DFT results

Compound & System & Method & Remark & Result \\
\hline
α-cristobalite SiO$_{2}$(101) with a surface OCH$_{3}$ density of 4.9 nm⁻² & C atom (in C2H5S; bonded to 2 H, C and S) of reacted EtSH (split into C3H8S (with CH3 from the slab, with no bond to the surface) and H (on O)), coverage 0.61 × 10¹⁴ cm⁻² & HSE06 ΔSCF on r2SCAN+rVV10 geometries & not checked against measurements; other products may be lower & C 1s BE shift from C bonded to 2 H, C and S in gaseous EtSH -1.16 eV \\
hydroxyl-covered wurtzite-type ZnO(0001) bearing 5.6 bridge-bonded OH groups per square nanometer & C atom (bonded to 3 H and C; C-C 1.53 Å) of intact adsorbed acetylacetone (enol), coverage 0.92 × 10¹⁴ cm⁻² & r2SCAN ΔSCF on r2SCAN+rVV10 geometries & not checked against measurements; the slab has an unscreened polarization field; at best metastable, as a reacted form is lower; a bond of the surface opens & C 1s binding energy shift relative to C bonded to 3 H and C in gas-phase Hacac (1.49 Å from its heavy neighbor) -3.13 eV; initial-state part of the C 1s shift (relative to C bonded to 3 H and C in gaseous Hacac, 1.49 Å from its heavy neighbour) -1.87 eV; final-state (screening) part of the C 1s shift (relative to C bonded to 3 H and C in gaseous Hacac, 1.49 Å from its heavy neighbour) -1.26 eV \\
bare monoclinic HfO2(001) & C atom (bonded to 3 H and In; one of 2 alike) of intact adsorbed InMe3, coverage 0.95 per nm² & PBEsol ΔSCF on r2SCAN+rVV10 geometries & not checked against measurements; the surface is metastable, as it has a lower form & C 1s BE shift relative to C coordinated to 3 H and one In in trimethylindium (TMI) vapor -0.10 eV \\
clean Cu$_{2}$O(111) surface & C atom (in C8H21N2Si; bonded to 3 H and C, and to Cu of the surface) of reacted SiH2(NHtBu)2 (split into C8H21N2Si (on Cu and O) and OH (with O from the slab, with no bond to the surface)), coverage 0.81 × 10¹⁴ cm⁻² & HSE06 ΔSCF on r2SCAN+rVV10 geometries & not checked against measurements; another termination may be more stable; the surface is metastable, as it has a lower form; includes a rearrangement of the slab; other products may be lower & core-level C 1s binding-energy shift (relative to C bonded to 3 H and C in gaseous SiH2(NHtBu)2) 0.07 eV \\
adsorbate-free Ir (111) facet & C atom (in C2H6N; bonded to 3 H and N; one of 4 alike) of the adsorbed product of the step Ti(NMe2)3* → Ti(NMe2)2* + NMe2* (earlier: Ti(NMe2)4 dissociates at its bond to NMe2), coverage 0.98 × 10¹⁴ cm⁻² & PBEsol ΔSCF on r2SCAN+rVV10 geometries & not checked against measurements; the product may have lower forms & core-level C 1s binding-energy shift (relative to C bonded to 3 H and N in gaseous Ti(NMe2)4, a mean over 8 such atoms, after adding the adsorbate-free surface's work function) -0.31 eV \\
amorphous InGaZnO4 with 6.9 OH per nm² & C atom (in a molecule with no bond to the surface; bonded to H, 2 C and Ru; one of 10 alike) of intact adsorbed RuCp2, coverage 0.86 per nm² & HSE06 ΔSCF on r2SCAN+rVV10 geometries & not checked against measurements; one small patch, and a learned potential made the glass; the surface is metastable, as it has a lower form & core-level C 1s binding-energy shift (relative to C bonded to H, 2 C and Ru in gaseous RuCp2) -0.46 eV \\
clean (0001) face of Al$_{2}$O$_{3}$ in the alpha phase & C atom (bonded to 2 H, N and C; 2.9 Å above the adsorbate-free surface's top heavy atom; one of 4 alike) of intact adsorbed Ta(NtBu)(NEt2)3, coverage 0.73 × 10¹⁴ cm⁻² & PBEsol ΔSCF on r2SCAN+rVV10 geometries & not checked against measurements; partly dissociated, with a bond stretched by over 18% & core-level C 1s binding-energy shift (relative to C bonded to 2 H, N and C in gaseous Ta(NtBu)(NEt2)3, a mean over 6 such atoms) -0.49 eV \\
bare monoclinic ZrO2(-111) & C atom (bonded to 3 H and N; C-N 1.43 Å; one of 7 alike) of intact adsorbed Sn(NMe2)4, coverage 0.75 per nm² & PBEsol ΔSCF on r2SCAN+rVV10 geometries & not checked against measurements & C 1s binding energy shift with respect to C bound to 3 H and one N in gas-phase TDMASn -0.87 eV \\
clean rutile-TiO$_{2}$(110) slab & C atom (in C6H14N; bonded to 3 H and C; one of 4 alike) of the adsorbed product of the step SiH3(NiPr2) → SiH3* + NiPr2*, coverage 0.87 × 10¹⁴ cm⁻² & PBEsol ΔSCF on r2SCAN+rVV10 geometries & not checked against measurements; the product may have lower forms & C 1s binding energy shift relative to C bonded to 3 H and C in gas-phase SiH$_{3}$(NiPr$_{2}$) -0.41 eV \\
bare 4H-SiC(11-20) & C atom (in C2H3O2; bonded to 3 H and C) of reacted acetic acid (split into C2H3O2 (on C and Si) and H (on C)), coverage 0.93 per nm² & PBEsol ΔSCF on r2SCAN+rVV10 geometries & not checked against measurements; other products may be lower & C 1s binding energy shift relative to C bonded to 3 H and C in gas-phase AcOH -1.77 eV \\
adsorbate-free Cu (111) facet & C atom (bonded to 2 H, C and In) of intact adsorbed (3-dimethylaminopropyl)dimethylindium, coverage 1.14 × 10¹⁴ cm⁻² & PBEsol ΔSCF on r2SCAN+rVV10 geometries & not checked against measurements; partly dissociated, with a bond stretched by over 18%; at best metastable, as a reacted form is lower & core-level C 1s binding-energy shift (relative to C bonded to 2 H, C and In in gaseous InMe2(dmp), after adding the adsorbate-free surface's work function) -0.97 eV \\
adsorbate-free Rh (111) facet & C atom (in C4H9S; bonded to 2 H and 2 C; one of 2 alike) of reacted BuSH (split into C4H9S (on Rh) and H (on Rh)), coverage 1.01 × 10¹⁴ cm⁻² & RPBE ΔSCF on r2SCAN+rVV10 geometries & not checked against measurements; other products may be lower & core-level C 1s binding-energy shift (relative to C bonded to 2 H and 2 C in gaseous BuSH, the lower in binding energy of 2 such, after adding the adsorbate-free surface's work function) -1.24 eV \\
bare TiN(100) & C atom (in CH3; bonded to 3 H, and to Ti of the surface; one of 2 alike) of the adsorbed product of the step AlMe2* → AlMe* + Me* (earlier: AlMe3 monomer dissociates at its bond to Me), coverage 0.86 per nm² & RPBE ΔSCF on r2SCAN+rVV10 geometries & not checked against measurements; the program warned about the relaxation's electronic state; the product may have lower forms & vacuum-referenced C 1s BE shift (adsorbate-free substrate's work function added) from the vapor-phase AlMe3 value for C with bonds to 3 H and Al -3.94 eV \\
bare cubic TaN(100), distorted & C atom (bonded to 2 H and C, and to Ta of the surface; one of 2 alike) of intact adsorbed C2H4, coverage 0.65 per nm² & PBEsol ΔSCF on r2SCAN+rVV10 geometries & not checked against measurements; the thin slab distorts; the surface is metastable, as it has a lower form; the slab is probably too thin, so it may be 0.4 eV off & vacuum-referenced C 1s binding-energy shift (work function of the adsorbate-free surface added) vs. gas-phase C$_{2}$H$_{4}$ (C bonded to 2 H and C) -4.21 eV \\
adsorbate-free W (110) facet & C atom (in C4H12N2Ti; bonded to 3 H and N; one of 4 alike) of the adsorbed product of the step Ti(NMe2)3* → Ti(NMe2)2* + NMe2* (earlier: Ti(NMe2)4 dissociates at its bond to NMe2), coverage 0.88 × 10¹⁴ cm⁻² & RPBE ΔSCF on r2SCAN+rVV10 geometries & not checked against measurements; the product may have lower forms & core-level C 1s binding-energy shift (relative to C bonded to 3 H and N in gaseous Ti(NMe2)4, a mean over 8 such atoms, after adding the adsorbate-free surface's work function) -0.60 eV \\
bare Mo(110) & C atom (bonded to 3 H and Si; one of 3 alike) of intact adsorbed SiMe3F, coverage 0.89 per nm² & PBEsol ΔSCF on r2SCAN+rVV10 geometries & not checked against measurements; at best metastable, as a reacted form is lower; the hole is probably overscreened in this small cell & core-level C 1s binding-energy shift (relative to C bonded to 3 H and Si in gaseous SiMe3F, after adding the adsorbate-free surface's work function) -1.00 eV \\
bare NiSi(010), in the setting Pnma, whose b is the shortest axis & C atom (bonded to H and 2 C, and to Ni of the surface; one of 2 alike) of intact adsorbed pyridine, coverage 0.89 per nm² & RPBE ΔSCF on r2SCAN+rVV10 geometries & not checked against measurements; the thin slab distorts; the surface is metastable, as it has a lower form & core-level C 1s binding-energy shift (relative to C bonded to H and 2 C in gaseous pyridine, a mean over 2 such atoms, after adding the adsorbate-free surface's work function) -1.71 eV \\
GaAs(110) with one OH on each surface Ga atom and one H on each surface As atom & C atom (in C2H5Zn; bonded to 3 H and C) of the adsorbed product of the step O-H* + ZnEt2 → O-ZnEt* + C2H6, coverage 0.74 × 10¹⁴ cm⁻² & PBEsol ΔSCF on r2SCAN+rVV10 geometries & not checked against measurements; the surface is metastable, as it has a lower form; the product may have lower forms & C 1s CLS referenced to C bonded to 3 H and C in the free ZnEt2 molecule -1.15 eV \\
4H-SiC with SiO$_{2}$ films on its polar faces & C atom (bonded to 3 Si at 1.88 to 1.90 Å and 1 P at 1.89 Å; bonded to the added P; 1.4 Å into the 4H-SiC from the interface at the Si face (0001) of 4H-SiC) at a Si dangling bond (backed by three C) with P in place of the Si (charge 0; 0.6 Å into the 4H-SiC from the interface at the Si face (0001) of 4H-SiC) in a stack & r2SCAN ΔSCF on HSE06 geometries & atoms' shifts narrowly missed their lab check; one small model of the interface & C 1s core-level shift relative to the mean binding energy inside defect-free 4H-SiC 0.32 eV \\
GaN(0001), with OH on three in four of the top Ga atoms and H2O on the rest & C atom (in C5HF6O2, which has no bond to the surface; bonded to 3 F and C; one of 2 alike) of reacted hexafluoroacetylacetone (enol) (split into C5HF6O2 (with no bond to the surface) and H (on O)), coverage 0.95 per nm² & HSE06 ΔSCF on r2SCAN+rVV10 geometries & not checked against measurements; the slab has an unscreened polarization field; the surface is metastable, as it has a lower form; other products may be lower & ΔBE(C 1s) relative to the C bonded to 3 F and C in gaseous hfacH, average of 2 such atoms -1.88 eV \\
bare Si0.5Ge0.5(100), with buckled dimers (p(2×2)) & C atom (bonded to 2 C and N) of intact adsorbed aniline, coverage 0.82 per nm² & HSE06 ΔSCF on r2SCAN+rVV10 geometries & not checked against measurements; one random arrangement of the alloy; less sure, as electrons probably drifted into a level that the hole pulls down & C 1s CLS (ref. C bonded to N and 2 C in gaseous aniline) -0.02 eV \\
gaseous aminotrimethylsilane (SiMe3(NH2)) & C atom (bonded to 3 H and Si; one of 3 alike), isolated molecule & all-electron r2SCAN ΔSCF on r2SCAN+rVV10 geometries & - & C 1s CLS relative to C coordinated to 4 H in an isolated CH$_{4}$ molecule -1.11 eV \\
bare RuAl(110) & C atom (bonded to H, 2 C and Co, and to Ru of the surface) of intact adsorbed CoCp2, coverage 1.00 per nm² & PBEsol ΔSCF on r2SCAN+rVV10 geometries & not checked against measurements; partly dissociated, with a bond stretched by over 18%; may be in another magnetic state; at best metastable, as a reacted form is lower & XPS chemical shift of C 1s vs. C bonded to 4 H in CH$_{4}$(g) (adsorbate-free surface work function added) -1.72 eV \\
pristine (001) facet of C54-type TiSi$_{2}$ & C atom (bonded to H and 2 C, and to Ti of the surface) of intact adsorbed RuCp2, coverage 0.64 × 10¹⁴ cm⁻² & PBEsol ΔSCF on r2SCAN+rVV10 geometries & not checked against measurements; the thin slab distorts; the surface is metastable, as it has a lower form; partly dissociated, with a bond stretched by over 18%; a bond of the surface opens & C 1s core-level shift relative to C bonded to H, 2 C and Ru in gas-phase RuCp2 (adsorbate-free surface's work function added) -2.58 eV \\
H/Si(100)-(2×1) (1 ML, one H per dimer atom) & C atom (in C5H7NiO2; bonded to 3 H and C; one of 2 alike) of the adsorbed product of the step Si-H* + Ni(acac)2 → Si-Ni(acac)* + Hacac, coverage 0.85 × 10¹⁴ cm⁻² & r2SCAN ΔSCF on r2SCAN+rVV10 geometries & not checked against measurements; the product may have lower forms & core-level C 1s binding-energy shift (relative to C bonded to 3 H and C in gaseous Ni(acac)2) -0.81 eV; initial-state part of the C 1s shift (relative to C bonded to 3 H and C in gaseous Ni(acac)2) 0.31 eV; final-state (screening) part of the C 1s shift (relative to C bonded to 3 H and C in gaseous Ni(acac)2) -1.12 eV \\
hydroxyl-terminated bixbyite In$_{2}$O$_{3}$(111) with 3.4 bridging OH groups per square nanometer & C atom (in C2H5O; bonded to 3 H and C) of the adsorbed product of the step OH* + EtOH → OEt* + H2O, coverage 0.56 × 10¹⁴ cm⁻² & PBEsol ΔSCF on r2SCAN+rVV10 geometries & not checked against measurements; the product may have lower forms & carbon 1s core-level binding-energy shift relative to C bonded to 3 H and C in ethanol vapour -1.59 eV \\
clean MgO(100) surface & C atom (bonded to H and 2 C; one of 5 alike) of intact adsorbed aniline, coverage 0.71 × 10¹⁴ cm⁻² & HSE06 ΔSCF on r2SCAN+rVV10 geometries & not checked against measurements & C 1s BE shift vs. C bound to H and 2 C in aniline vapor, averaged over 5 such atoms -0.30 eV \\
bare β-Si3N4(0001) & C atom (in C2H5; bonded to 3 H and C) of reacted C2H6 (split into C2H5 (on Si) and H (on N)), coverage 0.67 per nm² & HSE06 ΔSCF on r2SCAN+rVV10 geometries & not checked against measurements; the surface is metastable, as it has a lower form; other products may be lower & C 1s binding energy shift relative to C bonded to 3 H and C in gas-phase C$_{2}$H$_{6}$ -0.83 eV \\
clean AlN(10-10) surface & C atom (bonded to 3 H and Pt; C-Pt 2.07 Å) of adsorbed Pt(MeCp)Me3 (with a ligand detached from its metal), coverage 1.08 × 10¹⁴ cm⁻² & HSE06 ΔSCF on r2SCAN+rVV10 geometries & not checked against measurements; partly dissociated, with a bond stretched by over 18% & core-level C 1s binding-energy shift (relative to C bonded to 3 H and Pt in gaseous Pt(MeCp)Me3) 0.77 eV \\
amorphous Ta$_{2}$O$_{5}$ surface with OH at an areal density of 4.7 nm⁻² & C atom (in C8H19N2Ta; bonded to 2 H, N and C; C-N 1.47 Å, C-C 1.52 Å) of the adsorbed product of the step O-H* + O-Ta(NtBu)(NEt2)2* → (O)2Ta(NtBu)(NEt2)* + HNEt2 (earlier: Ta(NtBu)(NEt2)3 binds at O-H and loses NEt2 as HNEt2), coverage 0.79 × 10¹⁴ cm⁻² & PBEsol ΔSCF on r2SCAN+rVV10 geometries & not checked against measurements; one small patch, and a learned potential made the glass; the surface is metastable, as it has a lower form; the product may have lower forms & core-level C 1s binding-energy shift (relative to C bonded to 2 H, N and C in gaseous Ta(NtBu)(NEt2)3, a mean over 6 such atoms) -0.81 eV \\
Ru(0001), with a full layer of H in fcc hollows & C atom (in a molecule with no bond to the surface; bonded to N and 2 C; C-N 1.38 Å, C-C 1.40 to 1.41 Å) of intact adsorbed benzotriazole, coverage 0.99 per nm² & r2SCAN ΔSCF on r2SCAN+rVV10 geometries & not checked against measurements; a charge-transfer final state, so the main line may lie higher & core-level C 1s binding-energy shift (relative to C bonded to N and 2 C in gaseous benzotriazole, 1.38, 1.40 and 1.41 Å from its heavy neighbours, after adding the adsorbate-free surface's work function) -1.12 eV; final-state (screening) part of the C 1s shift (relative to C bonded to N and 2 C in gaseous benzotriazole, 1.38, 1.40 and 1.41 Å from its heavy neighbours, after adding the adsorbate-free surface's work function) -1.54 eV \\
clean InP(110) surface & C atom (in CH3O; bonded to 3 H and O) of the adsorbed product of the step MeOH → OMe* + H* (MeOH dissociates at a bond to H), coverage 0.68 × 10¹⁴ cm⁻² & PBEsol ΔSCF on r2SCAN+rVV10 geometries & not checked against measurements; the product may have lower forms & shift in carbon 1s binding energy from that of C bonded to 3 H and O in methanol vapor -2.53 eV \\